First-principles data

[DFT-r2SCAN] VN (vanadium mononitride) (Fm-3m), under (110)[1-10] shear, all other stress components relaxed (remark: in r2SCAN the structure is unstable, or nearly so, even before it's strained; run without spin, though a magnetic state lies lower at the highest stress): d(V–N) of the most stretched bond at shear strain γ = 17.5% = 2.291 Å, d(V–N) of the most stretched bond at shear strain γ = 21% = 2.350 Å, d(V–N) of the most stretched bond at shear strain γ = 24.5% = 2.410 Å, d(V–N) of the most stretched bond at shear strain γ = 28% = 2.472 Å